Computed values

We ran HSE06 on r2SCAN geometries on an In atom (bonded to 6 O; 3.22 Å from the defect) at interstitial H (charge -1; as H on metal; nearest metals Ga at 1.7 Å, Zn at 1.8 Å, Zn at 2.6 Å, In at 3.0 Å and Ga at 3.1 Å) in amorphous InGaZnO4 (cooled at 270 K/ps) (remark: such values missed their lab check, which had only other elements; a learned potential made the glass; usually not the lowest form at this charge) and found that its quadrupole coupling C_Q of ¹¹⁵In is -193 MHz.

We ran CCSD(T)//ωB97X-D3(BJ) on the gas-phase protolysis TiCl4 + HN(CH3)2 → Ti(N(CH3)2)Cl3 + HCl (remark: the same calculation in ωB97M-V missed its lab check on transition metals' reaction enthalpies) and found that its reaction enthalpy at 298 K is 18.0 kJ/mol.

We ran r2SCAN+rVV10 on an N atom (in C10H24MoN3; bonded to 2 C and Mo; accepting an H bond from O) of the adsorbed product of the step O-H* + Mo(NtBu)2(NMe2)2 → O-Mo(NtBu)2(NMe2)* + HNMe2 on surface-hydroxylated (0001) α-Al2O3 (areal density of bridging OH = 15.3 nm⁻²) (coverage 0.73 per nm²) (remark: the product may have lower forms) and found that its bond length N-C is 1.45 Å, its bond length N-Mo is 1.99 Å, its hydrogen-bond length from H to its acceptor (accepted from O) is 1.94 Å and its height above the adsorbate-free surface's top heavy atom is 2.6 Å.

We ran r2SCAN+rVV10 on one H2O molecule on free-standing graphene with a divacancy (dissociated and chemisorbed) (remark: bonds of the sheet break open; one such state, which may not be the lowest) and found that its largest displacement of an atom of the sheet is 0.62 Å and its net spin moment is 0.00 μB.

When an O dangling bond (one Hf back-bond) near the a-HfO2/1L-WS2 interface (2.0 Å into the amorphous HfO2 from interface 1) is calculated with r2SCAN+rVV10 (remark: one site in one model; the same calculation in HSE06 missed its lab check), the transition level above valence band of monolayer WS2 (+1/-1) is 0.05 eV.

We ran optB88-vdW//rev-vdW-DF2 on *CCCHCHO → *CCCHCO + *H over Cu(111) (remark: the same calculation in rev-vdW-DF2 missed its lab check) and found that its activation barrier from the adsorbed reactant is 1.17 eV.

We ran rev-vdW-DF2//r2SCAN+rVV10 on the reaction Ru(tmm)(CO)3 → Ru(tmm)(CO)2* + CO (Ru(tmm)(CO)3 = tricarbonyl(trimethylenemethane)ruthenium) at a full inhibitor layer of acetic acid (bound by AcOH + OH* → C2H3O2* + H2O; 4.1 per nm²) on amorphous TiO2 with 4.1 OH/nm² (1.46 nm² cell) (remark: not checked against measurements; an unconfirmed saddle; one patch of a glass that a learned potential made) and found that its transition-state energy (relative to the separated reactants) is 1.28 eV, its activation barrier (from the adsorbed state) is 1.97 eV and its shift of the transition-state energy by the inhibitor (inhibited less uninhibited surface, each at its best site) is 0.23 eV.

When the gas-phase reaction HF + Si(OCH3)(OSiH3)3 → CH3OH + SiF(OSiH3)3 (second reactant: a molecular model of a methoxy group; surface modeled: silica) is calculated with r2SCAN-D4//ωB97X-D3(BJ) (remark: not checked against measurements), the reaction enthalpy at 298 K is -35.9 kJ/mol.